Computed values

The Ag$_\text{Ga}$ defect in zinc-blende gallium monoarsenide (q = -2, without phonon-carrier scattering) was studied in r2SCAN + T-matrix and Boltzmann transport (remark: this method missed its lab check on dopants that give free carriers; the defect's scattering is probably a little low), where its threshold defect concentration (lowering the lattice thermal conductivity at 300 K by 10%) equals 6.4e+18 cm⁻³ and its threshold defect concentration (lowering the lattice thermal conductivity at 300 K by 50%) equals 1.5e+20 cm⁻³. Within HSE06 (partly with r2SCAN force constants) + T-matrix and Boltzmann transport, the In$_\text{Al}$ defect in α-aluminum(III) oxide (R$\bar{3}$c) (charge state 0, orientational average) (remark: the same calculation in r2SCAN missed its lab check) is found to have a threshold defect concentration (lowering the lattice thermal conductivity at 300 K by 10%) of 2.4e+19 cm⁻³ and a threshold defect concentration (lowering the lattice thermal conductivity at 300 K by 50%) of 4.6e+20 cm⁻³. Within HSE06 (partly with r2SCAN force constants) + T-matrix and Boltzmann transport, the Br$_\text{C}$ defect in 3C-carborundum (q = +3, without phonon-carrier scattering) (remark: the same calculation in r2SCAN missed its lab check on dopants that give free carriers; the defect's scattering is probably a little low; may not be converged in the phonon mesh; from a small supercell, whose images affect the defect strongly) is found to have a threshold defect concentration (lowering the lattice thermal conductivity at 300 K by 10%) of 1.9e+18 cm⁻³ and a threshold defect concentration (lowering the lattice thermal conductivity at 300 K by 50%) of 4.5e+19 cm⁻³. Within HSE06 (partly with r2SCAN force constants) + T-matrix and Boltzmann transport, the H$_\text{i}$ defect in cubic boron monoarsenide (F$\bar{4}$3m) (neutral charge state with 1 unpaired electron) (remark: the same calculation in r2SCAN missed its lab check; leaves out scattering by the defect's spin or reorientation; from a small supercell, whose images affect the defect strongly; rough, as an atom is too loosely held to be harmonic) is found to have a threshold defect concentration (lowering the lattice thermal conductivity at 300 K by 10%) of 6.6e+17 cm⁻³ and a threshold defect concentration (lowering the lattice thermal conductivity at 300 K by 50%) of 7.4e+18 cm⁻³. Hf on Sn's site in rutile SnO2 (P42/mnm) (neutral, averaged over directions) was studied in PBEsol (partly with r2SCAN force constants) + T-matrix and Boltzmann transport (remark: the same calculation in r2SCAN missed its lab check), where its threshold defect concentration (lowering the lattice thermal conductivity at 300 K by 10%) equals 4.7e+19 cm⁻³ and its threshold defect concentration (lowering the lattice thermal conductivity at 300 K by 50%) equals 8.7e+20 cm⁻³. The Co$_\text{Si}$ defect in diamond cubic elemental silicon (neutral charge state with 1 unpaired electron) was studied in PBEsol (partly with r2SCAN force constants) + T-matrix and Boltzmann transport (remark: the same calculation in r2SCAN missed its lab check; leaves out scattering by the defect's spin or reorientation; rough, as its electronic state depends on the k-points), where its threshold defect concentration (lowering the lattice thermal conductivity at 300 K by 10%) equals 8.6e+17 cm⁻³ and its threshold defect concentration (lowering the lattice thermal conductivity at 300 K by 50%) equals 2.9e+19 cm⁻³. As on In's site in wurtzite InN (P63mc) (charge +2, no free-carrier scattering, averaged over directions) was studied in PBEsol (partly with r2SCAN force constants) + T-matrix and Boltzmann transport (remark: the same calculation in r2SCAN missed its lab check on dopants that give free carriers; the defect's scattering is probably a little low; the host's gap nearly or wholly closes in this functional), where its threshold defect concentration (lowering the lattice thermal conductivity at 300 K by 10%) equals 6.7e+18 cm⁻³ and its threshold defect concentration (lowering the lattice thermal conductivity at 300 K by 50%) equals 1.3e+20 cm⁻³. The Cl$_\text{As}$ defect in cubic indium monoarsenide (F$\bar{4}$3m) (q = +2, without phonon-carrier scattering) was studied in PBEsol (partly with r2SCAN force constants) + T-matrix and Boltzmann transport (remark: the same calculation in r2SCAN missed its lab check on dopants that give free carriers; the defect's scattering is probably a little low; the host's gap nearly or wholly closes in this functional), where its threshold defect concentration (lowering the lattice thermal conductivity at 300 K by 10%) equals 5.6e+18 cm⁻³ and its threshold defect concentration (lowering the lattice thermal conductivity at 300 K by 50%) equals 1e+20 cm⁻³.